SnZr2 (#129) | WC (remark: doubtful: it includes the strain energy of another functional's geometry) | formation enthalpy -0.50 eV/atom
Mn5B2Si (I4/mcm) | SCAN+rVV10 (remark: doubtful: it includes the strain energy of another functional's geometry) | formation enthalpy -0.37 eV/atom
HgAg2SiSeTe3 (#8), Cm ordered phase, 50% dissimilar pairs | LDA (remark: doubtful: it includes the strain energy of another functional's geometry) | formation enthalpy 0.01 eV/atom
AlCdY (#194) | r2SCAN | formation enthalpy -0.44 eV/atom
GaAl4As4Sb (Imm2) | SCAN+rVV10 (remark: doubtful: it includes the strain energy of another functional's geometry) | formation enthalpy -0.45 eV/atom
IrHfLiSi (#216) | TPSS | formation enthalpy -0.78 eV/atom
Hg3Cd5Se6Te2 (#160) | PET-MAD-S 1.6 (machine-learned potential) | formation enthalpy -0.52 eV/atom
InSc2Te (#160) | r2SCAN | formation enthalpy -0.75 eV/atom